1. wolframite-type MgWO4, +1.6% biaxial strain parallel to (100), zero out-of-plane strain: PET-OMat-S+D3(BJ) (machine-learned potential) energy difference ΔE with respect to the unstrained lattice 5.946 meV per atom, mean biaxial stress (tension positive) 5.123 GPa
2. rhombohedral Al4C3: HSE06 theoretical lowest direct band-gap energy E_dir 2.938 eV
3. hexagonal YGaSn (space group P-62m, no. 189): r2SCAN density of states N(E) averaged over approximately EF ± 0.2 eV 0.372 states/eV per atom
4. Li4V3Co3O12 (space group F222): PBE+U net magnetic moment μ 0.5 μB per atom